{"compound": "purple gold (AuAl2)", "system": "(311) surface plane, slab thickness = 9.1 Å", "method": "DFT-r2SCAN", "γ_surf [J m-2]": 1.64}